## HfSc<sub>5</sub>Au<sub>8</sub> (space group Cmmm)
HSE results
formation energy from the elements: -0.70 eV per atom

## Sc<sub>3</sub>ZrPd<sub>2</sub> (space group P4/mmm)
PET-OMat-S (machine-learned potential) results
formation energy from the elements: -0.59 eV per atom

## In<sub>3</sub>Ga<sub>2</sub>P<sub>5</sub> (space group I-4m2)
GGA-PBEsol results
formation energy from the elements: -0.26 eV per atom

## Sc3NiAl5 (space group P-62m)
SevenNet-l3i5 (machine-learned potential) results
formation energy from the elements: -0.56 eV per atom

## Lu<sub>3</sub>NiAl<sub>3</sub>Ge<sub>2</sub> (space group P-62m)
r²SCAN results
formation energy from the elements: -0.79 eV per atom

## Nb<sub>2</sub>W<sub>2</sub>Mo<sub>3</sub>C<sub>7</sub> (space group P3m1)
r²SCAN results
formation energy from the elements: -0.23 eV per atom

## Cr<sub>2</sub>NbMoN<sub>4</sub> (space group P3m1)
HSE results
remark: doubtful: it includes the strain energy of another functional's geometry
formation energy from the elements: -0.30 eV per atom

## CuC<sub>3</sub>NH<sub>4</sub>I (space group P-1)
r²SCAN+D4+SOC results
remark: doubtful: it includes the strain energy of another functional's geometry
formation energy from the elements: -0.17 eV per atom

## Ag2ClBr (space group I-42d)
PET-OMAD-S (machine-learned potential) results
formation energy from the elements: -0.38 eV per atom

## MgZr<sub>2</sub>As<sub>2</sub> (space group P4/mbm)
PET-OMAD-S (machine-learned potential) results
formation energy from the elements: -0.93 eV per atom

## NaAgGa<sub>2</sub>Se<sub>4</sub> (space group I-4)
MACE-MPA-0 (machine-learned potential) results
formation energy from the elements: -0.66 eV per atom

## MoCo<sub>2</sub>Al (space group P4/mmm)
LDA results
remark: doubtful: it includes the strain energy of another functional's geometry
formation energy from the elements: -0.30 eV per atom

## Ti<sub>5</sub>In<sub>6</sub> (space group Immm)
r²SCAN+D3(BJ) results
formation energy from the elements: -0.19 eV per atom

## TiHf<sub>5</sub>Zr<sub>3</sub> (space group P-62m)
r²SCAN+rVV10 results
formation energy from the elements: 0.04 eV per atom

## Ta4GaTe3SeS4 (space group R3m)
r²SCAN results
formation energy from the elements: -0.87 eV per atom

## Sc<sub>2</sub>Pd (space group Fd-3m)
GGA-PBEsol results
formation energy from the elements: -0.66 eV per atom

## CrSb<sub>3</sub>Se<sub>6</sub>S<sub>2</sub> (space group C2/m)
rev-vdW-DF2 results
formation energy from the elements: -0.28 eV per atom

## MoIr3 (space group P63/mmc)
LDA results
remark: doubtful: it includes the strain energy of another functional's geometry
formation energy from the elements: -0.34 eV per atom

## Sc<sub>4</sub>IrCo<sub>2</sub> (space group R-3m)
optPBE-vdW results
remark: doubtful: it includes the strain energy of another functional's geometry
formation energy from the elements: -0.52 eV per atom

## Cu2MoCl6 (space group R3)
MS0 results
remark: doubtful: it includes the strain energy of another functional's geometry
formation energy from the elements: -0.70 eV per atom

## BaSr<sub>2</sub>Lu<sub>4</sub>O<sub>9</sub> (space group R32)
BEEF-vdW results
remark: doubtful: it includes the strain energy of another functional's geometry
formation energy from the elements: -3.29 eV per atom

## YV<sub>2</sub>Al<sub>4</sub> (space group I4/mmm)
r²SCAN results
formation energy from the elements: -0.40 eV per atom

## Li<sub>10</sub>ZnAgCu<sub>2</sub> (space group C2)
r²SCAN+D3(BJ) results
formation energy from the elements: -0.03 eV per atom

## Hf7Ti5N16 (space group Pm)
r²SCAN results
formation energy from the elements: -1.73 eV per atom